With optB88-vdW, we obtain for a neutral S vacancy (site 2 of 2) in zirconium sulfide (Zr<sub>2</sub>S<sub>3</sub>) (#12) (sulfur-rich, 30 atoms/cell) (remark: doubtful: it includes the strain energy of another functional's geometry) a defect formation energy of 4.06 eV.
Calculations on a neutral Zn antisite on the Se site (next to 4 Zn) in ordered Hg<sub>0.5</sub>Zn<sub>0.5</sub>Se<sub>0.75</sub>Te<sub>0.25</sub> (#115) (32-atom supercell, referenced to the pure elements) with r²SCAN yield a defect formation energy of 4.15 eV.
Calculations on a neutral Zn vacancy in ordered Hg<sub>0.75</sub>Zn<sub>0.25</sub>S (#215) (32-atom supercell, referenced to the pure elements) with HSE06 (remark: doubtful: it includes the strain energy of another functional's geometry) yield a defect formation energy of 4.82 eV.
Calculations on a neutral Se vacancy in WSSe (#51) (24-atom supercell, referenced to the pure elements) with rev-vdW-DF2 (remark: doubtful: it includes the strain energy of another functional's geometry) yield a defect formation energy of 2.98 eV.
With MACE-MPA-0 (machine-learned potential), we obtain for a neutral Fe antisite on the Pt site (next to 6 Fe, 2 Ni and 4 Pt) in Fe<sub>5</sub>Pt<sub>6</sub>Ni intermetallic (#65) (36-atom supercell, referenced to the pure elements) a defect formation energy of 0.53 eV.
Calculations on a neutral Ir vacancy in cubic Laves phase ScIr<sub>2</sub> (iridium-rich, 24 atoms/cell) with LDA (remark: doubtful: it includes the strain energy of another functional's geometry) yield a defect formation energy of 2.72 eV.
Calculations on a neutral B antisite on the S site in Nb<sub>4</sub>B<sub>2</sub>SnS (#187) (32-atom supercell, referenced to the pure elements) with PBEsol yield a defect formation energy of 2.27 eV.
Calculations on a neutral In vacancy in Zr<sub>4</sub>InGeN<sub>2</sub> (#187) (32-atom supercell, referenced to the pure elements) with MACE-MPA-0 (machine-learned potential) yield a defect formation energy of 1.88 eV.
With LDA, we obtain for a neutral Ge interstitial in Ge<sub>7</sub>SSe<sub>5</sub>Te (#8) (42-atom supercell, referenced to the pure elements) (remark: doubtful: it includes the strain energy of another functional's geometry) a defect formation energy of 1.80 eV.
Calculations on a neutral Se interstitial in ordered Sn<sub>0.8</sub>Ge<sub>0.2</sub>S<sub>0.2</sub>Se<sub>1.8</sub> (#1) (30-atom supercell, referenced to the pure elements) with mBEEF (remark: doubtful: it includes the strain energy of another functional's geometry) yield a defect formation energy of 1.99 eV.
With vdW-DF, we obtain for a neutral Ti antisite on the Au site in titanium gold hydride (Ti<sub>3</sub>AuH<sub>3</sub>) (#223) (28-atom supercell, referenced to the pure elements) (remark: doubtful: it includes the strain energy of another functional's geometry) a defect formation energy of 1.63 eV.
Calculations on a neutral S vacancy (site 1 of 3) in VSnS3Te (P3m1) (24-atom cell, from the pure elements) with r²SCAN+D3(BJ) (remark: doubtful: the cell, or its vacuum, may be too small for this result) yield a defect formation energy of 2.88 eV.
With MACE-MPA-0+D3(BJ) (machine-learned potential), we obtain for a neutral Ga vacancy (site 1 of 7) in ordered In<sub>0.125</sub>Ga<sub>0.875</sub>Te<sub>0.25</sub>Se<sub>0.75</sub> (#1) (32-atom supercell, referenced to the pure elements) a defect formation energy of 2.35 eV.
With HSE06, we obtain for a neutral Al vacancy (next to 2 As and 2 Sb) in In<sub>3</sub>Al<sub>3</sub>As<sub>2</sub>Sb<sub>4</sub> (#8) (36-atom supercell, referenced to the pure elements) (remark: doubtful: it includes the strain energy of another functional's geometry) a defect formation energy of 3.04 eV.
Calculations on a neutral Sr vacancy (3-fold site) in Sr4N2HBr (R-3m) (32-atom cell, from the pure elements) with PBEsol yield a defect formation energy of 4.57 eV.
With PBEsol, we obtain for a neutral In vacancy (site 2 of 3) in Ca<sub>2</sub>RhIn<sub>8</sub> intermetallic (#123) (33-atom supercell, referenced to the pure elements) a defect formation energy of 1.04 eV.